| Formula | Symmetry | Functional | Result |
|---|---|---|---|
| Cr2O14SbTaY4 | #12 | r2SCAN+U, quasi-harmonic to first order | r2SCAN+U mean linear CTE at 300 K 9.9 ppm/°C; mean linear thermal expansion coefficient from 300 to 1000 K calculated with r2SCAN+U 11.2 ppm/°C; thermodynamic Grüneisen parameter at 300 K from r2SCAN with a Hubbard U correction 2.15; isochoric thermal pressure coefficient γ_V at 300 K from r2SCAN with a Hubbard U correction 5.64 MPa/K |
| BaCu2O4 | C2/m | r2SCAN+U, quasi-harmonic to first order | r2SCAN+U mean linear CTE at 300 K 11.6 ppm/°C; thermodynamic Grüneisen parameter at 300 K from r2SCAN with a Hubbard U correction 0.91; isochoric thermal pressure coefficient γ_V at 300 K from r2SCAN with a Hubbard U correction 1.84 MPa/K; α_a(300 K) from r2SCAN+U 20.1 ppm/°C; α_b at 300 K from r2SCAN+U 0.5 ppm/°C; c-axis thermal expansion coefficient at 300 K (r2SCAN+U) 15.5 ppm/°C |
| delafossite copper scandium oxide | #166 | r2SCAN+U, quasi-harmonic to first order | r2SCAN+U mean linear CTE at 300 K 4.0 ppm/°C; mean linear thermal expansion coefficient from 300 to 1000 K calculated with r2SCAN+U 5.4 ppm/°C; thermodynamic Grüneisen parameter at 300 K from r2SCAN with a Hubbard U correction 0.65; isochoric thermal pressure coefficient γ_V at 300 K from r2SCAN with a Hubbard U correction 1.65 MPa/K; α_a(300 K) from r2SCAN+U 5.9 ppm/°C; α_b at 300 K from r2SCAN+U 5.9 ppm/°C |
| iron(III) antimonate | #65 | r2SCAN+U, quasi-harmonic to first order | r2SCAN+U mean linear CTE at 300 K 4.9 ppm/°C; mean linear thermal expansion coefficient from 300 to 1000 K calculated with r2SCAN+U 6.4 ppm/°C; thermodynamic Grüneisen parameter at 300 K from r2SCAN with a Hubbard U correction 1.03; isochoric thermal pressure coefficient γ_V at 300 K from r2SCAN with a Hubbard U correction 2.80 MPa/K; α_a(300 K) from r2SCAN+U 2.9 ppm/°C; α_b at 300 K from r2SCAN+U 7.6 ppm/°C |
| perovskite O3TiY | - | r2SCAN+U, quasi-harmonic to first order | r2SCAN+U mean linear CTE at 300 K 10.1 ppm/°C; mean linear thermal expansion coefficient from 300 to 1000 K calculated with r2SCAN+U 11.5 ppm/°C; thermodynamic Grüneisen parameter at 300 K from r2SCAN with a Hubbard U correction 1.93; isochoric thermal pressure coefficient γ_V at 300 K from r2SCAN with a Hubbard U correction 5.42 MPa/K |
| LiMoO2 | #166 | r2SCAN+U, quasi-harmonic to first order | r2SCAN+U mean linear CTE at 300 K 15.9 ppm/°C; mean linear thermal expansion coefficient from 300 to 1000 K calculated with r2SCAN+U 18.0 ppm/°C; thermodynamic Grüneisen parameter at 300 K from r2SCAN with a Hubbard U correction 1.42; isochoric thermal pressure coefficient γ_V at 300 K from r2SCAN with a Hubbard U correction 4.53 MPa/K |
| Cr2NbO14SbY4 | #5 | r2SCAN+U, quasi-harmonic to first order | r2SCAN+U mean linear CTE at 300 K 8.3 ppm/°C; mean linear thermal expansion coefficient from 300 to 1000 K calculated with r2SCAN+U 9.6 ppm/°C; thermodynamic Grüneisen parameter at 300 K from r2SCAN with a Hubbard U correction 1.73; isochoric thermal pressure coefficient γ_V at 300 K from r2SCAN with a Hubbard U correction 4.52 MPa/K |
| MgMnO2 | #166 | r2SCAN+U, quasi-harmonic to first order | r2SCAN+U mean linear CTE at 300 K 11.5 ppm/°C; mean linear thermal expansion coefficient from 300 to 1000 K calculated with r2SCAN+U 13.3 ppm/°C; thermodynamic Grüneisen parameter at 300 K from r2SCAN with a Hubbard U correction 1.66; isochoric thermal pressure coefficient γ_V at 300 K from r2SCAN with a Hubbard U correction 5.42 MPa/K |
| BeFe2O8Si2Zn | #146 | r2SCAN+U, quasi-harmonic to first order | r2SCAN+U mean linear CTE at 300 K 1.5 ppm/°C; mean linear thermal expansion coefficient from 300 to 1000 K calculated with r2SCAN+U 3.2 ppm/°C; thermodynamic Grüneisen parameter at 300 K from r2SCAN with a Hubbard U correction 0.26; isochoric thermal pressure coefficient γ_V at 300 K from r2SCAN with a Hubbard U correction 0.61 MPa/K |
| BaMnO3 | P63cm | r2SCAN+U, quasi-harmonic to first order | r2SCAN+U mean linear CTE at 300 K 8.9 ppm/°C; mean linear thermal expansion coefficient from 300 to 1000 K calculated with r2SCAN+U 10.0 ppm/°C; thermodynamic Grüneisen parameter at 300 K from r2SCAN with a Hubbard U correction 0.85; isochoric thermal pressure coefficient γ_V at 300 K from r2SCAN with a Hubbard U correction 1.98 MPa/K |